Computed values

Within r2SCAN, K₃IrCl₆ (R-3, No. 148) (temperature: 300) is found to have a LTC in the direction of easiest heat flow at 300 K from the phonon Boltzmann equation at the r2SCAN level of 0.53 W/mK, a κ_lat along the lowest-conductivity axis (T = 300 K, BTE, r²SCAN) of 0.51 W/mK, a r2SCAN Boltzmann-transport lattice thermal conductivity anisotropy (highest/lowest direction) at 300 K of 1.03, an average lattice thermal conductivity κL at 300 K without isotope scattering (Boltzmann transport equation, r2SCAN) of 0.52 W/mK, a r2SCAN average phonon linewidth-to-frequency ratio at 300 K of 7.4 % and a r2SCAN coherence fraction κC/(κP + κC) at 300 K of 36 %.
Within LDA, CaPd₂As₂ (I4/mmm, No. 139) (compare: mixture) is found to have a LDA equilibrium volume of 18.01 Å³ per atom and a formation energy in the local density approximation of -0.788 eV atom⁻¹.